Within PBE0-D3(BJ)//ωB97X-D3(BJ), the insertion channel of the gas-phase SiCl₂ + TiBr₄ reaction leading to Ti(SiBrCl₂)Br₃ (remark: the same calculation in ωB97M-V missed its lab check on transition metals' reaction enthalpies) is found to have a reaction enthalpy at 298 K of -88.6 kJ/mol.
An ordered monolayer of the thiol C12H10S (R-SH → RS* + ½ H2, R = biphenyl-4-yl) on bare W(110) (4.04 molecules per nm², 2 per cell) was studied in r2SCAN+rVV10 on rev-vdW-DF2 geometries (remark: not checked against measurements), where its reaction energy per molecule (from the uncoated surface and the gas, negative if favourable) equals -3.29 eV and its work function of the uncoated surface equals 5.02 eV.
Within rev-vdW-DF2//r2SCAN+rVV10, the reaction Ru(dmbd)(CO)3 → Ru(dmbd)(CO)2* + CO* (dissociative adsorption; dmbd = 2,3-dimethylbutadiene) on Ta(110) clean surface (periodic surface cell, 1.23 nm²) (remark: not checked against measurements) is found to have an adsorption energy before reaction (negative if bound) of -6.84 eV and a reaction energy (from the separated reactants to the product) of -7.20 eV.
Within DFT-r2SCAN, a Ga atom (bonded to 4 O; 3.62 Å from the defect) at interstitial H (charge -1; as a hydroxyl; nearest metals Zn at 2.4 Å, Ga at 2.4 Å, Ga at 2.9 Å, Ga at 3.1 Å and Ga at 3.6 Å) in amorphous gallium zinc oxide with an atomic Ga:Zn ratio of 5:1 (remark: such values missed their lab check; a learned potential made the glass; metals trap two of the electrons, and in HSE06 such forms are almost never as stable as charge +1; includes a lasting rearrangement of the glass) is found to have a quadrupole coupling C_Q of ⁷¹Ga of -13.5 MHz and a field-gradient asymmetry η of 0.27.
Within HSE06 on r2SCAN geometries, an H atom (of a hydroxyl; nearest O at 0.977 and 1.81 Å; its O has In at 2.09 Å (which has 5 O), In at 2.28 Å (6 O)) at interstitial H (charge +1; as a hydroxyl; nearest metals In at 2.4 Å, In at 2.6 Å, Ga at 2.7 Å, In at 3.1 Å and In at 3.3 Å) in amorphous In-Ga-Zn-O (In:Ga:Zn = 2:2:1) (remark: such values missed their lab check, which had only other elements; a learned potential made the glass; includes a lasting rearrangement of the glass) is found to have a quadrupole coupling C_Q of ²H of 0.261 MHz and a field-gradient asymmetry η of 0.05.
Y–Sc co-doped polar o-phase Hf₀.₅Zr₀.₅O₂ (Pca2_1) with Y on 3.12% and Sc on 3.12% of cation sites, compensated by vacancies on 1.56% of O sites (stress-free, Hf₁₅Zr₁₅YScO₆₃ SQS supercell, one configuration) was studied in r2SCAN+rVV10, where its effective coordination number of Sc equals 5.8, its mean bond length of Sc equals 2.116 Å, its effective coordination number of O equals 3.4 and its mean bond length of O equals 2.137 Å.
Within LC-ωPBE-D3(BJ)/SMD//B3LYP-D4, aqueous-phase rupture of the Si–O linkage by the OH⁻ ion in gallium silicate modeled as the cluster Si(OH)₃-OGa(OH)₂(H₂O) (3 additional explicit H₂O, etchant at 1 mol L⁻¹, associative reaction path) (remark: this method missed its lab check; the metal has fewer neighbors than in many solids, so may react far more easily than its film; the metal may hold too few waters; forms with a further bridge, which can be much lower, were left out) is found to have a Gibbs energy barrier at 25 °C (largest rise from the reactants or any minimum reached first) of 99.2 kJ/mol and a log10 of the Eyring rate per bond in s⁻¹ (25 °C, 1 mol/L of etchant) of -4.6.
chlorine substituting for oxygen in amorphous indium gallium zinc oxide (In:Ga:Zn = 1:1:2) (EF at the CBM, chemical potentials referenced to ½Cl₂ and ½O₂) was studied in DFT-HSE06 (remark: a learned potential made the glass; not checked against measurements; some of its traps are shallow in r2SCAN, and may ionise in a larger cell), where its standard deviation over sites of the formation energy (charge -1) equals 1.2 eV.
MoO2Cl2 adsorbed on a full inhibitor layer of 2,2,6,6-tetramethyl-3,5-heptanedione (enol) (bound by Hthd + OH* → C11H19O2* + H2O; 1.4 per nm²), less one molecule per cell, on amorphous SiO₂ film surface with an areal OH density of 4.1/nm² (simulation cell cross-section 1.45 nm²) was studied in ωB97M-V//r2SCAN+rVV10 (remark: not checked against measurements; one patch of a glass that a learned potential made; the slab has a lower form), where its molecular adsorption energy (negative if bound) equals -0.98 eV.
Within RPBE, chromium replacing ruthenium in RuAl [#221] (remark: not checked against measurements) is found to have a formation energy relative to that of Cr's most stable site (extreme Ru-rich limit, where a native defect costs no energy) of 1.62 eV, a formation energy relative to that of Cr's most stable site (extreme Al-rich limit, where a native defect costs no energy) of 0.00 eV and a formation energy relative to that of Cr's most stable site (chemical potentials midway between their two extremes) of 0.58 eV.
Within r2SCAN+rVV10, a 4-atom Pd cluster on Si(111), with one CH3 on each top Si atom (lowest form found, unreacted with the surface) (remark: this method missed its lab check; a much lower form may have been missed; rests on an intact structure that is metastable against reacting with the surface) is found to have a binding energy per atom against free atoms (positive if bound) of 2.20 eV and an energy to split into adsorbed clusters of 2 and 2 atoms of 1.22 eV.
Within ωB97M-V//r2SCAN+rVV10, aniline adsorbed on bare monoclinic HfO2(001) (adsorbed without dissociation, 0.95/nm²) (remark: the surface is metastable, as it has a lower form) is found to have an adsorption energy (negative if bound) of -1.75 eV.
Within r2SCAN-D4/SMD//B3LYP-D4 with 12 explicit outer waters, the aqueous equilibrium [TaO(OH)4(H2O)]⁻ + C6H8O7 ⇌ [Ta(C6H5O7)(OH)3]⁻ + 3 H2O (ligand, in any protonation state: citrate) (remark: not checked against measurements, and ωB97M-V/SMD's mean absolute error on binding constants is 1.8 log units) is found to have a log10 of the equilibrium constant at 25 °C of 15.3.
Within ωB97M-V//ωB97X-D3(BJ), gaseous HNC (name: hydrogen isocyanide) is found to have a vertical ionization energy of 12.28 eV and an adiabatic ionization energy of 12.20 eV.
The reaction SiH2* → Si* + H2(g) (elimination from an adsorbed fragment; the group's H leaves with one of its own H atoms) bridging the two atoms of one dimer (Ge and Ge) on (001)-(2×1) surface of Si with a Ge surface layer one atom thick, clean away from the reaction site (periodic surface cell, 2.36 nm²) was studied in transition-state theory on RPBE//r2SCAN+rVV10 (remark: not checked against measurements; a higher saddle may lie on the way), where its log10 of the rate constant of crossing the barrier in s⁻¹ (400 °C) equals 0.9, its log10 of the rate constant of crossing the barrier in s⁻¹ (600 °C) equals 3.7, its log10 of the rate constant of crossing the barrier in s⁻¹ (800 °C) equals 5.4 and its log10 of the rate constant of crossing the barrier in s⁻¹ (1000 °C) equals 6.7.
Within PBEsol ΔSCF on HSE06 geometries, a Si atom (bonded to 4 Si at 2.36 to 2.51 Å; 4.2 Å from the defect's centre; 8.1 Å into the Si from the interface) at interstitial H (charge -1; 8.1 Å into the Si from the interface) in a stack of Si₃N₄/Si(001) (remark: atoms' shifts narrowly missed their lab check; one small model of the interface; the frozen core made Si's shifts 12% too large in test molecules) is found to have a core-level Si 2p binding-energy shift (relative to the same atom without the defect) of -0.59 eV, an initial-state part of the Si 2p shift (relative to the same atom without the defect) of -0.49 eV and a final-state (screening) part of the Si 2p shift (relative to the same atom without the defect) of -0.10 eV.